Simulation summary

Formula; Space group; Theory; Remark; Result
Sc6Pd5Si; Cmmm; DFT-r2SCAN; -; average volume per atom 18 Å³/atom
YScO2S; P4mm; DFT-r2SCAN; -; "bulk/shear modulus ratio 2.77; longitudinal sound velocity vL 6.41 km/s; transverse wave speed cT 3.17 km/s; vm 3.56 km/s; Debye temperature θD 412 K; κph,min 1.1 W/mK"
CrSbSe; P21/c; DFT-r2SCAN; -; "mean Bader atomic volume of chromium 12.4 Å³; mean Bader atomic volume of antimony 28.8 Å³; mean Bader atomic volume of selenium 26.4 Å³"
Ba2InAl4Ge3; P-4m2; DFT-r2SCAN; metallic, and in good metals electrons carry most of the heat; "bulk/shear modulus ratio 2.33; longitudinal sound velocity vL 4.12 km/s; transverse wave speed cT 2.15 km/s; vm 2.41 km/s; Debye temperature θD 248 K; κph,min 0.56 W/mK"
TlGa2Cl8; C2/m; r2SCAN+rVV10 shifted to the HSE06 gap; -; "theoretical absorption threshold measured from the band-gap energy 0.05 eV; threshold energy for direct absorption of 10 per micrometer 0.96 eV; linear absorption coefficient (direct transitions, 589 nm) 0.30 per μm; theoretical maximum power conversion efficiency of a 0.5 μm thick solar cell from direct absorption 12.6 %"
YFe6Sn6; Immm; DFT-r2SCAN; -; "mean Bader atomic volume of yttrium 15.4 Å³; mean Bader atomic volume of iron 13.7 Å³; mean Bader atomic volume of tin 21.6 Å³"
Fe-1212 (Sr2YCu2FeO7); Ima2; r2SCAN+U; -; "bulk/shear modulus ratio 1.98; longitudinal sound velocity vL 6.18 km/s; transverse wave speed cT 3.40 km/s; vm 3.79 km/s; Debye temperature θD 480 K; κph,min 1.3 W/mK"
Sr8Rh3NbO16; I-42m; DFT-r2SCAN; -; "plasma energy 1.55 eV; root mean square (RMS) electron velocity on the Fermi surface 2.41 ×10⁵ m/s; resistivity–mean free path product (ρλ) 53.7 ×10⁻¹⁶ Ω m²; minimum plasma energy ħω_p 0.09 eV; maximum plasma frequency 1.90 eV; product of bulk resistivity and mean free path (ρ0λ) along the optimal axis 35.9 ×10⁻¹⁶ Ω m²"
LiTlPaS3; Cmcm; DFT-HSE06; -; theoretical minimum direct energy gap 2.33 eV
Y4Te5Se; C2/m; r2SCAN+rVV10; -; band center ε_4p − EF of occupied Se states -3.94 eV
Ca2Cu4Sn3Ge; P-4m2; DFT-r2SCAN; -; "C_abs/V of a small sphere in water (400–700 nm) 24 μm²/μm³; C_abs/V of a small sphere in water (700–1350 nm) 4.6 μm²/μm³"
LaCu2InSi; P4/nmm; DFT-r2SCAN; -; "elastic stiffness constant C11 172 GPa; elastic stiffness constant C12 46.0 GPa; elastic stiffness constant C13 69.0 GPa; elastic stiffness constant C33 147 GPa; elastic stiffness constant C44 64.9 GPa; elastic stiffness constant C66 54.8 GPa"
NiIr2; I4/mmm; DFT-r2SCAN; -; shortest Ni–Ir bond length 2.59 angstrom
Tl5ICl4; C2/m; r2SCAN+rVV10; -; "theoretical minimum direct energy gap 2.46 eV; theoretical band gap with SOC 2.18 eV"
SrCa2F7; C2/m; DFT-r2SCAN; -; "elastic stiffness constant C11 119 GPa; elastic stiffness constant C12 50.0 GPa; elastic stiffness constant C13 55.6 GPa; elastic stiffness constant C22 110 GPa; elastic stiffness constant C23 46.5 GPa; elastic stiffness constant C33 111 GPa"
K2NpSbSe4; P2/m; r2SCAN+rVV10; -; "m*h,b 0.32 m_0; mh* at 7° from [101] 15 m_0"
YCuAuGe2; I-4m2; DFT-r2SCAN; -; "average Bader charge of Y 1.73 e; average Bader charge of Cu 0.01 e; average Bader charge of Au -0.88 e; average Bader charge of Ge -0.43 e"
C20H20Cl2N2O4; P-1; r2SCAN+rVV10; -; "shortest H–N bond length 1.06 angstrom; shortest C–H bond length 1.08 angstrom; shortest C–O bond length 1.24 angstrom; shortest C–N bond length 1.34 angstrom; NN C–C separation 1.38 angstrom; shortest C–Cl bond length 1.75 angstrom"
Rb2PuZrTe4; P2/m; r2SCAN+rVV10; -; "partial DOS of Pu 6d states at EF per eV and Pu atom 0.20; partial DOS of Pu 5f states at EF per eV and Pu atom 2.12; partial DOS of Zr 4d states at EF per eV and Zr atom 1.07; partial DOS of Te 5s states at EF per eV and Te atom 0.004; partial DOS of Te 5p states at EF per eV and Te atom 0.072"
Ca3Sc2NpN6; C2/m; DFT-r2SCAN; -; "E above hull 3 meV per atom; cohesive energy 5.62 eV/atom; theoretical density 5.50 g cm⁻³; formation energy E_f calculated with spin–orbit coupling (SOC) -1.692 eV/atom"
LaCoAl6; P4/mmm; DFT-r2SCAN; -; ρλ figure of merit along the worst transport axis 22.2 ×10⁻¹⁶ Ω m²
tavorite-type iron(III) hydroxide sulfate; -; r2SCAN+U; -; "conduction-band density-of-states effective mass 14 m_0; effective DOS Nc (T = 300 K) 1.3e+21 cm⁻³; energy separation to the next conduction band of the same spin 0.00 eV; hole effective mass mh* 2.8 m_0; density of states effective mass of holes 5.2 m_0; hole effective density of states (Nv) at 300 K 2.9e+20 cm⁻³"
LaCo2PaO6; R-3; DFT-HSE06; -; theoretical energy band gap 4.0 eV
Hf4CoP; P4/mcc; DFT-r2SCAN; -; "G-modulus 56.1 GPa; Young's modulus 149 GPa; negative ratio of transverse to axial strain 0.33; theoretical density 12.5 g cm⁻³; bulk modulus of elasticity 144 GPa; universal anisotropy 0.30"
SrYCuSeS2; Cmcm; DFT-r2SCAN; -; conduction-band effective mass 0.71 m_0
Ca5MnCl12; C2/m; r2SCAN+U+rVV10; -; net magnetization 0.3 μB per atom
ScZr4N5; I4/m; DFT-r2SCAN; -; density of states at the Fermi energy 0.29 per eV per atom
Gd2Sc2Si2C; I4/mmm; DFT-r2SCAN; -; ΔHf -0.8 eV/atom
Zr10WSb5; I422; DFT-r2SCAN; -; "ε′(633 nm) 1.8; ε″(633 nm) 20"
C6H4N3Cl; P-1; r2SCAN+rVV10; -; "Vzz at the Cl nucleus 37.4 ×10²¹ V/m²; asymmetry parameter of the electric field gradient at Cl 0.05; absolute value of eQV_zz/h at the chlorine nucleus 74.0 MHz; highest Cl NQR frequency 37.0 MHz"
TlP3O9; Cc; DFT-r2SCAN; -; "occupation n_6s per Tl atom 0.7; centroid of the occupied Tl 6s PDOS (E_VBM = 0) -6.38 eV; occupation n_6p per Tl atom 0.7; centroid of the occupied Tl 6p PDOS (E_VBM = 0) -4.45 eV; occupation n_3p per P atom 1.1; centroid of the occupied P 3p PDOS (E_VBM = 0) -5.70 eV"
AgCoS2; R-3m; DFT-r2SCAN; -; "elastic stiffness constant C11 164 GPa; elastic stiffness constant C12 50.1 GPa; elastic stiffness constant C13 55.0 GPa; elastic stiffness constant C33 283 GPa; elastic stiffness constant C44 10.9 GPa; elastic stiffness constant C14 0.2 GPa"